First-principles data

r2SCAN+rVV10 gives CaS2O6 (#146) an E_exf of 8.2 meV Å⁻², an E_exf per atom of 24 meV atom⁻¹, an ionisation energy I of the free-standing layer of 8.55 eV and a 1L electron affinity of 2.06 eV.

DFT (r2SCAN) gives Ta at infinite dilution in fcc Cu (remark: it replaces Cu) a solution enthalpy referenced to the pure solute element of 1.45 eV, a solution energy referenced to the solute chemical potential at saturation of 1.45 eV, a solute relaxation volume of 8.2 Å³ per solute atom and a maximum binding energy between the solute and a neighbouring vacancy of 0.10 eV.